* Si: the Si(001) surface with 1 B, 1 Cl and 2 H added, structure f0a3e0: PBEsol E$_{rel}$ (start = 0) -0.05 eV